Calculated properties

According to DFT-PBEsol, La3Pt4 (space group R-3) has a phonon-limited resistivity at 300 K of 71.4 μΩ cm.
According to r2SCAN+U+rVV10, monoclinic IrP<sub>2</sub> (space group P2<sub>1</sub>/c, monoclinic) has an energy of formation of -0.83 eV/atom.
According to r2SCAN+rVV10, orthorhombic Ag<sub>2</sub>Li<sub>3</sub> (space group Cmcm, orthorhombic) has an energy of formation of -0.12 eV/atom.
According to DFT-r2SCAN, orthorhombic GeMgSr (space group Pnma, orthorhombic) has a density of 3.96 g/cm³, an energy above competing phases of 11 meV/atom and a cohesive energy of 3.09 eV/atom.
At the PBEsol, from the optical spectrum level, tetragonal Ge<sub>5</sub>La<sub>8</sub>Te (space group I-4, tetragonal) (wavelength: 633, thickness: 10) shows a plasma energy of the free electrons of 1.83 eV.
According to Boltzmann equation in PET-MAD, on a structure that the potential relaxed and DFT didn't, rhombohedral B<sub>2</sub>CaO<sub>6</sub>Ti (space group R-3, rhombohedral) (temperature: 300) has a share of the lattice thermal conductivity that is tunnelling between modes at 300 K by the Boltzmann equation in a learned potential of 4.72 %, a share of the heat-carrying phonons' scattering that is by four-phonon collisions at 300 K by the Boltzmann equation in a learned potential of 5.2 %, a free path beyond which half of the heat is carried at 300 K by the Boltzmann equation in a learned potential of 20.5 nm, a lattice thermal conductivity along a at 300 K by the Boltzmann equation in a learned potential of 9.81 W/(m K), a lattice thermal conductivity along b at 300 K by the Boltzmann equation in a learned potential of 9.81 W/(m K) and a lattice thermal conductivity along c at 300 K by the Boltzmann equation in a learned potential of 6.59 W/(m K).
At the DFT-r2SCAN level, the (10-10) surface of Li2Pt (space group P6/mmm) shows a work function of 2.70 eV.
According to DFT-r2SCAN, Sc3AuO (space group I4/mcm) has a volume of 16.6 Å³/atom.
At the DFT-r2SCAN level, the (131) face of DyNi4Si (dysprosium nickel silicide) (space group Cmmm) (spin-restricted) shows a surface energy of 2.00 J/m2.
According to derived from AMSET without the carriers' screening of phonons (r2SCAN's bands fitted to HSE06's, with spin-orbit coupling), and from the phonons' Boltzmann equation (r2SCAN+rVV10), Mg2ZnAs2 (space group P3m1) has a peak figure of merit with electrons at 900 K for the lattice scaled from 300 K of 1.625.
Measurements on Li2S4SnZn (phase not stated) find a density of 3.173 g/cm³ (calculated from X-ray cell). At the DFT-r2SCAN level, wurtz-kesterite Li<sub>2</sub>S<sub>4</sub>SnZn shows a density of 3.16 g/cm³, an energy above competing phases of -23 meV/atom and a cohesive energy of 3.50 eV/atom.
According to strained cells' stresses (r2SCAN+rVV10), CsInI2 (space group P21/c) has a longitudinal modulus, as AMSET was given it of 18 GPa.
At the DFT-r2SCAN level, hexagonal Bi<sub>2</sub>NiZr<sub>6</sub> (space group P-62m, hexagonal) shows a volume of 22.2 Å³/atom.
According to DFT-r2SCAN, a (110) slab of monoclinic EuGd<sub>2</sub>Te<sub>4</sub> (space group P2/m, monoclinic) has a surface energy of 0.47 J/m2.
According to DFT-HSE06, Bi2CoFeO6 (space group P4mm) has a calculated band gap of 2.67 eV.
At the DFT-r2SCAN level, a (201) slab of cubic C<sub>2</sub>O<sub>6</sub>Ti (space group Pa-3, cubic) (remark: perhaps lowered by a distortion) shows a surface energy of 0.84 J/m2.